{"compound": "CH3C adlayer on the Si-terminated C54 TiSi2(111) surface", "system": "periodic surface cell of 1.36 square nanometres", "method": "optB88-vdW//rev-vdW-DF2", "remark": "not checked against measurements; the surface itself rearranges", "mean formation energy per adsorbate (7.3 per nm², against CH4(g) and H2(g)) [eV]": 1.97, "mean formation energy per adsorbate (9.5 per nm², against CH4(g) and H2(g)) [eV]": 2.17, "mean formation energy per adsorbate (11.0 per nm², against CH4(g) and H2(g)) [eV]": 2.46}
{"compound": "L12 TiIr3", "space_group": "Pm-3m, cubic", "experiment": "a = 3.845 Å (AuCu3 type)", "method": "RPBE", "lattice constant a [Å]": 3.893}
{"compound": "isolated system of one neutral cobalt atom and one neutral indium atom", "system": "head-on approach along the lowest potential curve found, at the stated c.m. energy", "method": "scalar-relativistic PBE0", "remark": "not checked against measurements", "distance of closest approach (at 1000 eV) [Å]": 0.613, "distance of closest approach (at 3000 eV) [Å]": 0.4406}
{"compound": "the gas-phase dissociation SiMe(SiH3)⁺ → Si(SiH3)⁺ + CH3", "method": "ωB97M-V//ωB97X-D3(BJ)", "remark": "not checked against measurements", "dissociation energy at 0 K [eV]": 2.94}
{"compound": "amorphous SiO2 with 4.1 OH/nm²", "system": "(cyclopentadienyl)tris(dimethylamido)hafnium adsorbed on a full inhibitor layer of 1,2,4-triazole (bound by triazole + OH* → C2H2N3* + H2O; 3.4 per nm²), less one molecule per cell,, 1.45 nm² periodic slab model", "method": "transition-state theory on r2SCAN+rVV10", "remark": "not checked against measurements; one patch of a glass that a learned potential made; the slab has a lower form; with estimated vibrations", "Arrhenius activation energy of molecular desorption (250 °C) [eV]": 0.82, "log10 of the prefactor of molecular desorption in s⁻¹ (250 °C)": 19.1, "log10 of the rate constant of molecular desorption in s⁻¹ (150 °C)": 9.4, "log10 of the rate constant of molecular desorption in s⁻¹ (250 °C)": 11.3, "log10 of the rate constant of molecular desorption in s⁻¹ (350 °C)": 12.5}
{"compound": "bare Ge(100) p(2×2) surface with tilted dimers", "system": "surface Ge atom (bonded to 3 Ge, and to Cl of the adsorbate; 0.5 Å below the adsorbate-free surface's top heavy atom) beside reacted SiCl4 (split into Cl3Si (on Ge) and Cl (on Ge)), surface coverage 0.78 nm⁻²", "method": "PBEsol ΔSCF on r2SCAN+rVV10 geometries", "remark": "its lab check passed, but had no case like this; a 3p hole stands in for the 3d one; other products may be lower", "core-level Ge 3d5/2 binding energy (from the vacuum level of the adsorbate-free surface, calibrated to one measured line) [eV]": 34.26, "core-level Ge 3d5/2 binding-energy shift (relative to the substrate's own line) [eV]": 0.44}
{"compound": "dissociation of gaseous RuH(CO)4⁻ into RuH(CO)3⁻ and CO", "method": "ωB97M-V//ωB97X-D3(BJ)", "remark": "not checked against measurements", "dissociation energy at 0 K [eV]": 1.72}
{"compound": "one Li atom on free-standing pristine monolayer h-BN, at 4% biaxial tension", "method": "HSE06+rVV10 on r2SCAN+rVV10 geometries", "remark": "not checked against measurements", "barrier to pass through the sheet from where it lands [eV]": 5.13}
{"compound": "alpha-aluminium oxide", "space_group": "R-3c, rhombohedral", "system": "Al vacancy adjacent to Al-site C, charge -1, spin 1/2, about C1 symmetry, nucleus: Al with 6 O at 1.89 to 1.95 Å, part of the defect, 5.84 Å from the atom with the most spin", "method": "PBEsol on HSE06 geometries", "remark": "the isotropic part lacks core polarization", "isotropic ²⁷Al hyperfine coupling a [MHz]": -0.07, "axial ²⁷Al hyperfine coupling b (A∥ = a + 2b) [MHz]": 0.10}
{"compound": "gaseous BeMe⁺", "system": "singlet, cation of: methylberyllium", "method": "ωB97X-D3(BJ)", "Be-C distance [Å]": 1.655}
{"compound": "step in which adsorbed ScI2 and adsorbed H react to give adsorbed ScI and adsorbed HI on Al/Sc-terminated Al3Sc(111)", "method": "rev-vdW-DF2", "remark": "this method missed its lab check; no saddle, and the path may rise further; the top lies below the separated reactants or products", "energy of the proposed path's top above the separately adsorbed reactants [eV]": 2.47}
{"compound": "hydroxylated hexagonal La2O3(0001), with 10.0 OH per nm²", "system": "reaction O-H* + Hf(NMe2)4 → O-Hf(NMe2)3* + HNMe2 (first ligand exchange), 1.20 nm² cell", "method": "transition-state theory on r2SCAN+rVV10", "remark": "this method missed its lab check on barriers; the products lie above the transition state", "log10 of the rate constant of crossing the barrier in s⁻¹ (from the adsorbed state, 100 °C)": 9.4, "log10 of the rate constant of crossing the barrier in s⁻¹ (from the adsorbed state, 200 °C)": 10.0, "log10 of the rate constant of crossing the barrier in s⁻¹ (from the adsorbed state, 300 °C)": 10.4, "log10 of the rate constant of crossing the barrier in s⁻¹ (from the adsorbed state, 400 °C)": 10.7}
{"compound": "porous OSG (SiCOH) with CH3/Si = 2/3 (Si27C18O45H54 cell)", "system": "one He atom, lowest-energy site in one cell, centered 2.78 Å from the nearest atom of the pristine glass, shortest contact He–H 2.80 Å", "method": "r2SCAN+rVV10", "remark": "not checked against measurements; the glass is a bond-switching model", "solution energy (from the free gas, negative if bound) [eV]": -0.02, "zero-point correction to the solution energy [eV]": 0.01}
{"compound": "bare Si(100), with buckled dimers (p(2×2)) versus amorphous Si2N2O with 1.7 NH2, 3.4 OH and 3.4 NH per nm²", "system": "initial uptake of Ge2H6 with no inhibitor, precursor partial pressure 10 Pa", "method": "transition-state theory on rev-vdW-DF2//r2SCAN+rVV10 (no better than guessing on published processes)", "remark": "this method missed its lab check on sticking probabilities; first steps on ideal surfaces, not a film's selectivity; one patch of a glass that a learned potential made; the limits are for a further step that takes 1 s or no time; the slab has a lower form; this approach missed its lab check on selectivity; uptake on Si2N2O is rough", "lower limit of log10 of the uptake rate on bare Si over that on Si2N2O (600 °C)": 8.9, "upper limit of log10 of the uptake rate on bare Si over that on Si2N2O (600 °C)": 11.2}
{"compound": "zirconium trialuminide", "space_group": "Pm-3m, cubic", "system": "native Al interstitial", "method": "RPBE + defect scattering theory", "remark": "not checked against measurements; another form may be the real one", "residual resistivity in the dilute limit [μΩ cm per at.%]": 12.8}
{"compound": "EtNH2 adsorbed on bare Co(0001)", "system": "non-dissociative adsorption, θ = 1.19 nm⁻²", "method": "r2SCAN+rVV10", "net Bader charge on the adsorbate [e]": 0.09, "work function change on adsorption [eV]": -1.29, "magnitude of the adsorbate's Hirshfeld spin moment [μB]": 0.04}
{"compound": "zinc blende Al0.67Sc0.33N with Mg on 8.33% of the cation sites and O on 8.33% of the anion sites", "system": "stress-free, one quasi-random Al28Sc16Mg4N44O4 cell", "method": "r2SCAN+rVV10", "remark": "not checked against measurements", "energy relative to the wurtzite phase [meV per formula unit]": 118.6}
{"compound": "isolated system of one neutral manganese atom and one neutral silver atom", "system": "energies in the center-of-mass system, classical scattering by the repulsive branch of the lowest state identified", "method": "scalar-relativistic ωB97M-V", "remark": "not checked against measurements", "momentum-transfer cross section (at 100 eV) [Å²]": 4.13, "momentum-transfer cross section (at 300 eV) [Å²]": 2.52, "momentum-transfer cross section (at 1000 eV) [Å²]": 1.39, "momentum-transfer cross section (at 3000 eV) [Å²]": 0.744}
{"compound": "lone Pb atom on a substrate-free h-BN monolayer with a four-atom hole left by taking out one N and its three nearest neighbours", "method": "HSE06+rVV10 on r2SCAN+rVV10 geometries", "remark": "not checked against measurements; leaving the opening costs more", "barrier to pass through the sheet from where it lands [eV]": 0.06}
{"compound": "OSG (SiCOH) with one methyl group per Si atom (modeled as Si22C22O33H66)", "system": "reaction Si-O + HCl → Si-Cl + H-O of one molecule with one Si-O bond, reactant complex at a single typical site: bond length 1.63 Å, Si under attack with 3 O and 1 C neighbors, departing O with 2 Si neighbors and a bond angle of 145°", "method": "r2SCAN+rVV10", "remark": "the glass is a bond-switching model", "Bader charge of the attacked Si [e]": 3.16, "Bader charge of the leaving O [e]": -1.64, "Bader charge of the molecule's Cl [e]": -0.42, "Bader charge of the transferred H [e]": 0.39}
{"compound": "displacement of 3 H2O from aqueous [In(H2O)6]³⁺ by one C4H5NO4²⁻ ion to form [In(C4H5NO4)(H2O)3]⁺", "system": "ligand, in any protonation state: L-aspartate", "method": "r2SCAN-D4/SMD//B3LYP-D4 with 12 explicit outer waters", "remark": "the same calculation in ωB97M-V/SMD missed its lab check; the method's mean absolute error on like measurements is 1.9 log units", "log10 of the binding constant at 25 °C": 13.1}
{"compound": "germanium (space group Fd-3m) substitutionally doped with aluminum to 3.4×10²⁰ atoms/cm³ (0.781 atomic percent)", "system": "periodic neutral impurities, r2SCAN lattice of the undoped host, spin-orbit coupling neglected, conduction band minimum taken at the L point", "method": "LAK on r2SCAN geometries", "remark": "not checked against measurements", "Fermi level below the valence band edge [eV]": 0.205, "Fermi level below the conduction band edge [eV]": 0.942}
{"compound": "hcp metallic lead", "system": "r2SCAN-relaxed structure", "method": "r2SCAN + Boltzmann transport with a constant mean free path", "remark": "this method missed its lab check; a component's sign depends on the scattering that is assumed; the bands' parts of the mean Hall coefficient nearly cancel, so unequal scattering could change even its sign", "ordinary weak-field Hall coefficient at 295 K (negative if electron-like) (field along a) [×10⁻¹⁰ m³/C]": -0.030, "ordinary weak-field Hall coefficient at 295 K (negative if electron-like) (field along c) [×10⁻¹⁰ m³/C]": 0.874, "ordinary weak-field Hall coefficient at 295 K (negative if electron-like) (averaged over directions) [×10⁻¹⁰ m³/C]": 0.272}
{"compound": "isolated system of one neutral palladium atom and one neutral cesium atom", "system": "lowest state found, V(r)/(Z_1Z_2e²/4πε_0r)", "method": "scalar-relativistic r2SCAN", "remark": "not checked against measurements", "screening function (0.8 Å apart)": 0.0153, "screening function (0.9 Å apart)": 0.0110, "screening function (1 Å apart)": 0.00764, "screening function (1.1 Å apart)": 0.00527, "screening function (1.2 Å apart)": 0.00362, "screening function (1.3 Å apart)": 0.00247}
{"compound": "TaBr3 on N-terminated ε-TaN(10-11)", "method": "detailed balance with unit sticking on r2SCAN+rVV10//rev-vdW-DF2", "remark": "the same calculation in rev-vdW-DF2 missed its lab check on binding energies", "log10 of the desorption rate constant in s⁻¹ (200 °C)": -45.6, "log10 of the desorption rate constant in s⁻¹ (300 °C)": -34.3, "log10 of the desorption rate constant in s⁻¹ (400 °C)": -26.4}
{"compound": "the reaction CHNH* → CH* + NH* on Cu(111)", "method": "harmonic transition-state theory on rev-vdW-DF2", "remark": "this method missed its lab check on barriers", "log10 of the forward rate constant in s⁻¹ (200 °C)": -3.2, "log10 of the forward rate constant in s⁻¹ (300 °C)": -0.5, "log10 of the forward rate constant in s⁻¹ (400 °C)": 1.4, "log10 of the backward rate constant in s⁻¹ (300 °C, per site at unit coverages)": 6.5}
{"compound": "ZrCl4 adsorbed at the bare (-111) face of monoclinic HfO2", "system": "non-dissociative adsorption, θ = 0.76 nm⁻²", "method": "RPA+rSE@PBEsol//r2SCAN+rVV10", "remark": "not checked against measurements; partly dissociated, with a bond stretched by over 18%", "adsorption energy (negative if bound) [eV]": -3.60}
{"compound": "amorphous indium gallium zinc oxide with an atomic ratio of In:Ga:Zn = 1:3:2", "system": "O atom (bonded to 1 In, 1 Ga and 1 Zn; 2.91 Å from the defect) at interstitial H (charge -1; as H on metal; nearest metals Zn at 1.7 Å, Zn at 2.1 Å, Ga at 2.5 Å, In at 3.2 Å and Zn at 3.4 Å)", "method": "DFT (r2SCAN)", "remark": "not checked against measurements; a learned potential made the glass; usually not the lowest form at this charge; without the cell's charged background, about 0.2 eV higher per unit of positive charge; with the core hole its sign may differ", "initial-state O 1s binding-energy shift (relative to its element's mean in the defect-free film) [eV]": -0.45, "initial-state O 1s binding-energy shift (relative to the same atom without the defect) [eV]": -0.19}
{"compound": "O-terminated TiN(111) with 1 ML O on the sites of the next N layer and H on 1/3 of the O atoms", "system": "reaction Mo(cht)(CO)3 → Mo(cht)(CO)2* + CO (Mo(cht)(CO)3 = tricarbonyl(cycloheptatriene)molybdenum), 0.93 nm² slab cell, gas phase at 10 Pa", "method": "transition-state theory on optB88-vdW//r2SCAN+rVV10", "remark": "r2SCAN+rVV10 missed its lab check on sticking probabilities; a higher saddle may lie on the way", "Arrhenius activation energy of the reaction from the adsorbed state (250 °C) [eV]": 1.56, "log10 of the rate constant of the reaction from the adsorbed state in s⁻¹ (250 °C)": -2.4, "log10 of the reverse rate constant in s⁻¹ (250 °C)": 8.1, "log10 of the reaction probability per collision (250 °C)": -11.5}
{"compound": "the reactant complex of the gas-phase ligand exchange TaCl5 + SiH(CH3)3 → TaHCl4 + SiCl(CH3)3", "system": "singlet", "method": "ωB97X-D3(BJ)", "entropy at 298 K and 1 bar relative to the separated reactants [J/(mol K)]": -151.3, "Ta-Si distance (additional bond between the two reactants) [Å]": 3.44, "Ta-Si Mayer bond order (additional bond between the two reactants)": 0.12, "total Hirshfeld charge on the first reactant's atoms [e]": -0.15}
{"compound": "platinum", "space_group": "Fm-3m, cubic", "system": "free-standing 1.72 nm diameter [110] nanowire, 43-atom repeat unit", "method": "r2SCAN on rescaled PBEsol geometries", "remark": "this method missed its lab check on elements' work functions", "work function [eV]": 5.58}
{"compound": "amorphous In-Ga oxide (In:Ga = 1:1)", "system": "In atom (neighbours O at 2.14, 2.17, 2.18, 2.24, 2.27 and 2.37 Å; nearest metal Ga at 2.99 Å; 3.95 Å from the defect) at an O vacancy (charge +1; the missing O was bonded to 2 In and 1 Ga; nearest metals In at 2.1 Å, In at 2.3 Å, Ga at 3.3 Å, In at 3.4 Å and In at 3.6 Å)", "method": "DFT (r2SCAN)", "remark": "a learned potential made the glass; it may ionize in a larger cell; this form is never the stable one in HSE06", "net s spin on the atom (in its PAW sphere) [electrons]": 0.004, "net p spin on the atom (in its PAW sphere) [electrons]": 0.000, "net d spin on the atom (in its PAW sphere) [electrons]": 0.000}